The recoil ejection of P from the surface of bare InP(110) (kick 25° from the outward normal at a random open azimuth to the P atom, which has 3 P-In bonds to the surface and lies 0.01 Å below the highest atom, 1.47 nm² cell at 0 K) was studied in r2SCAN molecular dynamics (remark: not checked against measurements), where its outward kinetic energy left to the P once it has escaped (estimated after a recoil of 7.278 eV) equals 0.03 eV, its outward kinetic energy left to the P once it has escaped (estimated after a recoil of 7.678 eV) equals 0.40 eV and its outward kinetic energy left to the P once it has escaped (estimated after a recoil of 8.7 eV) equals 1.36 eV.